First-principles data

Compound	System	Theory	Remark	Result
otherwise clean GaN(10-10) surface	reaction NH3(g) + C2H5* → NH2* + C2H6(g) (exchange with a surface group; the molecule's H atom bonds to the surface group's C atom, and the rest of the molecule stays on the surface) at a surface Ga atom, next to an H-covered N atom, in-plane cell area 1.32 nm²	ωB97M-V//r2SCAN+rVV10	not checked against measurements; includes a rearrangement after desorption	desorption energy of the gaseous product -0.12 eV
chlorinated monoclinic HfO2(-111), with 9.2 Cl per nm²	ligand transfer Cl* + SiI(CH3)3 → I* + SiCl(CH3)3, which hands I to a top Hf atom (originally bonded to 4 O and 3 Cl), 1.31 nm² cell	r2SCAN+rVV10	not checked against measurements; a far lower form of the product probably exists; includes a rearrangement after desorption; includes the strain of a crowded layer	desorption energy of the gaseous product -1.53 eV
hydroxylated (0001) surface of α-quartz SiO2 with 9.7 geminal silanol groups nm⁻²	etch step (*O)2SiF2 + HF(g) + NH3(g) → (*O)SiF3 + *OH + NH3(g) (HF breaking the Si-O back bond, with NH3 as the proton's relay), 1.44 nm² supercell	RPBE//r2SCAN+rVV10	not checked against measurements; a better way to the gas may need less	desorption energy of the gaseous product 0.07 eV
dimer-reconstructed Si(100)-(2×1) surface with each dimer atom capped by one F	etch step (*Si)SiF3 + Cl(g) → *Si• + SiClF3(g) (Cl• breaking the last Si-Si back bond; once the site has reacted with 2 F2), 1.18 nm² supercell	HSE06-D3(BJ)//r2SCAN+rVV10 with a ωB97M-V cluster correction	not checked against measurements; its electronic state is in doubt	desorption energy of the gaseous product 0.42 eV
hydroxylated h-La2O3(0001) with 10.0 OH/nm²	reaction O-H* + Zr(NMe2)4 → O-Zr(NMe2)3* + HNMe2 (first ligand exchange), 1.20 nm² supercell	HSE06-D3(BJ)//r2SCAN+rVV10	not checked against measurements; includes a rearrangement after desorption	desorption energy of the gaseous product -0.26 eV
GaAs (110) slab with every top Ga bonded to one OH and every top As to one H	etch step *Ga + *AsH + HF(g) + NH3(g) → *Ga-F + *AsH-H + NH3(g) (HF splitting its H-F bond over Ga and AsH, with NH3 as the proton's relay), 1.35 nm² supercell	rev-vdW-DF2//r2SCAN+rVV10	not checked against measurements; a better way to the gas may need less; other bonds change too; the surface is metastable, as it has a lower form	desorption energy of the gaseous product 0.70 eV
fluorinated rutile TiO2(110) surface with 5.2 terminal and 5.2 bridging F atoms per nm²	etch step *TiF2 + *O + HF(g) + H2O(g) → *TiF2-F + *O-H + H2O(g) (HF splitting its H-F bond over TiF2 and O, with H2O as the proton's relay), before the step, one Ti at the site has bonded neighbors O at 1.86, 1.90, 1.90, 2.02 Å and F at 1.97, 1.97 Å, simulation cell area 1.15 nm²	r2SCAN+rVV10	not checked against measurements; a better way to the gas may need less; sensitive to the slab's thickness; the product is barely a minimum; the surface is metastable, as it has a lower form	desorption energy of the gaseous product 0.69 eV
clean IrO2(110)	etch step *Ir + *OH + HBr(g) → *Ir-Br + H2O(g) (HBr turning OH into H2O; once the site has reacted with 1 HBr), 1.20 nm² supercell	rev-vdW-DF2//r2SCAN+rVV10	not checked against measurements; a better way to the gas may need less	desorption energy of the gaseous product 2.22 eV
Co(0001) with a terrace F density of 1.2 per nm²	etch step *CoF + *F → CoF2(g) (the Co is an adatom, and takes F from the terrace), 0.84 nm² supercell	r2SCAN+rVV10	not checked against measurements; the open-shell product is less sure	desorption energy of the gaseous product (from its lowest adsorbed form found) 2.69 eV
amorphous InGaZnO4 with 6.9 OH per nm²	reaction O-SiMe2(NMe2)* + H2O → O-SiMe2(OH)* + HNMe2 (co-reactant's ligand exchange; following O-H* + SiMe2(NMe2)2 → O-SiMe2(NMe2)* + HNMe2; the grafted Si is bonded to one O of the surface), 1.16 nm² cell	r2SCAN+rVV10	not checked against measurements; includes a rearrangement after desorption; one patch of a glass that a learned potential made; the by-product is still bonded	desorption energy of the gaseous product -0.49 eV
amorphous Si2N2O with 1.7 NH2, 3.4 OH and 3.4 NH per nm²	etch step (*NH)(*O)SiF2 + HF(g) + HF(g) → (*NH)SiF3 + *OH + HF(g) (HF breaking the Si-O back bond, with a second HF as the proton's relay; once the site has reacted with 1 HF), at the Si that starts bonded to F at 1.58, F at 1.60, O at 1.62 and N at 1.68 Å, whose 1.62 Å bond breaks, 1.18 nm² cell	rev-vdW-DF2//r2SCAN+rVV10	not checked against measurements; a better way to the gas may need less; its edge-sharing tetrahedra may be unusually reactive; one patch of a glass that a learned potential made; one site of one small amorphous model; the surface is metastable, as it has a lower form	desorption energy of the gaseous product 0.65 eV
β-Si3N4(0001) with 6.0 NH2 and 6.0 NH per nm²	etch step (*N)2(*NH)Si(NH2) + HF(g) + NH3(g) → (*N)(*NH)SiF(NH2) + *NH + NH3(g) (HF breaking the Si-N back bond (to *N), with NH3 as the proton's relay), 1.50 nm² cell	rev-vdW-DF2//r2SCAN+rVV10	not checked against measurements; a better way to the gas may need less	desorption energy of the gaseous product 0.29 eV